formula, theory, remark, result
cubic ZnTe(110) on top of cubic ScPtSb(110), r2SCAN+rVV10, -, work of separation 1.47 J/m²; shortest distance across 2.62 Å; interface dipole -0.0822 eV
cubic TmAu(111) on top of face-centered cubic Au(111), r2SCAN+rVV10, -, work of separation 3.05 J/m²; shortest distance across 2.80 Å; contact potential -2.53 eV
cubic MgPd(110) on top of cubic CdS(110), r2SCAN+rVV10, this method failed a lab check: work of separation, work of separation 1.15 J/m²
4H SiC(11-20) on top of monoclinic HfZrO4(001) [ferroelectric hafnia (100)], r2SCAN+rVV10, -, work of separation 3.91 J/m²; shortest distance across 1.68 Å; interface dipole 0.592 eV
body-centered cubic K(110) on top of MAX-phase Ti2GaN(10-10), r2SCAN+rVV10, -, work of separation 0.633 J/m²; shortest distance across 3.39 Å; contact potential -1.59 eV
tetragonal NbP(101) on top of cubic perovskite RbGeI3(110), r2SCAN+rVV10, this method failed a lab check: work of separation, work of separation 0.841 J/m²
rhombohedral PdCoO2(01-12) on top of orthorhombic Nb2C(011), r2SCAN+rVV10, -, work of separation 2.67 J/m²; shortest distance across 1.98 Å; contact potential 1.28 eV
hexagonal Hf(0001) on top of hexagonal Sr(0001), r2SCAN+rVV10, -, work of separation 1.81 J/m²; shortest distance across 3.30 Å; contact potential 1.73 eV
cubic SiGe(110) on top of tetragonal Ga2AsP(100) [zincblende (110)], r2SCAN+rVV10, -, work of separation 2.55 J/m²; shortest distance across 2.29 Å; interface dipole 0.169 eV
orthorhombic Si2N2O(110) on top of TiO2(110) [P42/mnm], r2SCAN+rVV10, -, work of separation 1.47 J/m²; shortest distance across 1.65 Å; interface dipole 1.11 eV
face-centered cubic Pt(111) on top of polar orthorhombic ZrO2(110), r2SCAN+rVV10, this method failed a lab check: work of separation, work of separation 1.70 J/m²
orthorhombic PdS2(001) on top of tetragonal CuInSe2(103), r2SCAN+rVV10, -, work of separation 0.353 J/m²; shortest distance across 2.16 Å; interface dipole -0.245 eV